Crystal & Symmetry & System & Method & Remark & Result & experiment \\
\hline
tetragonal Pd₂Ta₅ & I4/mmm, no. 139 & (001) in-plane biaxial strain of +0.8% & DFT (r2SCAN) & - & cell volume per atom 17.2 Å³ per atom & - \\
Mn4Fe3Ni & P4/mmm & - & MACE-MPA-0 (machine-learned potential) & - & min. optical phonon freq. at Γ (imag. as negative) 107.9 cm-1 & - \\
tetragonal Cd₂RbCsSb₂ & P4mm, no. 99 & - & DFT (r2SCAN) & - & crystal density 5.270 g/cm³; average distance from each atom to its closest neighbor 3.240 Å; lattice parameter a 4.944 Å; lattice parameter c 8.854 Å; average distance from the Sb site to its 4 nearest neighbors 2.990 Å & - \\
tetragonal LiNaS & P4/nmm, no. 129 & - & hybrid DFT (HSE06) & - & cell volume per atom 17.5 Å³ per atom & - \\
tetragonal AgYSr₂F₈ & I4/mmm, no. 139 & - & r2SCAN+D3(BJ)-ATM & doubtful & hole effective mass (harmonic mean over directions) 7.412 m_0 & - \\
monoclinic Fe₁₀SiGe & C2/m, no. 12 & - & DFT-PBEsol & - & mixing energy relative to Fe₅Si and Fe₅Ge in the P-3m1 structure 0.777 meV/atom; polycrystalline Poisson's ratio ν (Hill average) 0.321; polycrystalline longitudinal elastic wave velocity vl 6.426 km s⁻¹; speed of sound (shear waves, polycrystal) 3.298 km s⁻¹; elastic-constant Debye temperature TD 496.0 K & - \\
monoclinic Na₂KGd₃S₆ & C2/m, no. 12 & - & hybrid DFT (HSE06) & without LO-TO splitting & highest phonon wavenumber at q = 0 (without LO–TO splitting) 272 cm-1 & - \\
rhombohedral HfSH₂ & R3m, no. 160 & - & DFT-PBEsol & - & formation energy -0.99 eV per atom & - \\
orthorhombic V₂NbSi₆ & C222, no. 21 & - & MS2 & doubtful: it includes the strain energy of another functional's geometry & formation energy -0.35 eV per atom & - \\
K2MgH3F & Immm & +1% biaxial strain in the (001) plane & DFT-PBEsol & - & min. optical phonon freq. at Γ (imag. as negative) 106.8 cm-1; average ε∞ 2.854; polarization-averaged long-wavelength refractive index 1.689 & - \\
cubic In₄P₃Te & Pm-3m, no. 221 & - & DFT (LDA) & - & N(E) within ~0.4 eV of EF 0.380 states/eV per atom & - \\
monoclinic Zr₃CN₂ & Cm, no. 8 & constrained to the Nb₃CN₂ lattice & DFT-PBEsol & - & electron-phonon coupling constant λ 0.622; electron mean free path at 300 K 3.290 nm & - \\
orthorhombic Al₃P₂As & C222, no. 21 & pressure: 4.5 GPa & hybrid DFT (HSE06) & - & theoretical band gap Eg 1.94 eV & - \\
tetragonal PdTa₅ & P4/mmm, no. 123 & - & BEEF-vdW & - & cell volume per atom 17.9 Å³ per atom & - \\
SrAuGe3 & I4mm & - & HISS & - & min. optical phonon freq. at Γ (imag. as negative) 76.74 cm-1 & - \\
trigonal La₂Rb₂SSe₃ & P3m1, no. 156 & - & SevenNet-0+D3(BJ) (machine-learned potential) & - & single-crystal elastic constant C44 18.91 GPa; polycrystalline Poisson's ratio ν (Hill average) 0.292; polycrystalline longitudinal elastic wave velocity vl 3.600 km s⁻¹; speed of sound (shear waves, polycrystal) 1.950 km s⁻¹; elastic-constant Debye temperature TD 203.2 K & - \\
orthorhombic ZrSrO₃ & Pnma, no. 62 & under biaxial strain of +2% in the (001) plane, other dimensions fixed & DFT-PBEsol & - & εs 51.5 & unstrained ZrSrO3 (Pnma): static permittivity = 30 (ceramic, at 11 GHz) \\
Hf2Sn & I4/mmm & - & hybrid DFT (HSE06) & - & N(E) within ~0.2 eV of EF 0.295 states/eV per atom; Fermi velocity averaged over the Fermi surface 4.433 10⁵ m/s & - \\
rhombohedral CoRuVSi₃ & R3m, no. 160 & (0001) in-plane biaxial strain of -2% & hybrid DFT (HSE06) & - & N(E) within ~0.2 eV of EF 0.355 states/eV per atom; strain energy Es 12.02 meV/atom; mean in-plane stress σ∥ (positive = tensile) -7.136 GPa & - \\
Ba2BiInS5 & Cmc21 & - & DFT (r2SCAN) & without LO-TO splitting & highest phonon wavenumber at q = 0 (without LO–TO splitting) 342 cm-1 & - \\
monoclinic Zn₃MgS₃Se & Cm, no. 8 & - & DFT-PBEsol & - & maximum zone-centre vibrational frequency of the computational cell 352.4 cm-1 & - \\
orthorhombic Al₂Ga₂InP₅ & Imm2, no. 44 & - & DFT (r2SCAN) & without LO-TO splitting & highest phonon wavenumber at q = 0 (without LO–TO splitting) 455 cm-1 & - \\
Ti2Pt3 & I4/mmm & - & DFT-PBEsol & - & crystal density 15.12 g/cm³; average distance from each atom to its closest neighbor 2.707 Å; lattice parameter a 2.782 Å; lattice parameter c 19.32 Å; average distance from the Ti site to its 12 nearest neighbors 2.744 Å & - \\
tetragonal Al₂CuHf & P4/mmm, no. 123 & - & DFT (r2SCAN) & - & resistivity ρ at 300 K 11.5 μΩ cm & - \\
triclinic Hg₂AsI₂ & P-1, no. 2 & constrained to the Hg₂SbI₂ lattice & rVV10 & - & min. optical phonon freq. at Γ (imag. as negative) 22.25 cm-1 & - \\
NiAs-type SnIr & - & - & optB88-vdW & without LO-TO splitting & highest phonon wavenumber at q = 0 (without LO–TO splitting) 167 cm-1 & - \\
tetragonal RbKH₂F₄ & I422, no. 97 & - & vdW-DF2 & - & Hill shear modulus 15.46 GPa; Young's modulus E in the Hill approximation 40.30 GPa; single-crystal elastic constant C11 54.98 GPa; single-crystal elastic constant C12 30.68 GPa; single-crystal elastic constant C13 21.34 GPa & - \\
rhombohedral BiAl₄AsSb₂ & R3m, no. 160 & - & DFT (r2SCAN) & - & min. optical phonon freq. at Γ (imag. as negative) 37.39 cm-1 & - \\
MgZnS2 & R3m & -3% biaxial strain in the (0001) plane & DFT-PBEsol & - & strain energy Es 16.14 meV/atom; mean in-plane stress σ∥ (positive = tensile) -4.026 GPa & - \\
monoclinic CuCdCa₄O₆ & C2/m, no. 12 & - & MACE-MPA-0 (machine-learned potential) & - & Hill shear modulus 43.16 GPa; Young's modulus E in the Hill approximation 112.7 GPa; maximum zone-centre vibrational frequency of the computational cell 681.5 cm-1; polycrystalline Poisson's ratio ν (Hill average) 0.306; polycrystalline longitudinal elastic wave velocity vl 5.967 km s⁻¹; speed of sound (shear waves, polycrystal) 3.157 km s⁻¹ & - \\
tetragonal FeGe₂ & I4/mcm, no. 140 & pressure: 3 GPa & DFT (r2SCAN) & - & N(E) within ~0.2 eV of EF 0.380 states/eV per atom; electron spin polarization in an energy window around EF -3.76 %; largest atomic spin magnetic moment 1.815 μ_B & FeGe2 (I4/mcm) at ambient pressure: ordered moment = 1 μB (for Fe, 4.2 K, approximate) \\
orthorhombic Al₃GaInN₅ & Imm2, no. 44 & - & DFT-PBEsol & - & cell volume per atom 11.5 Å³ per atom & - \\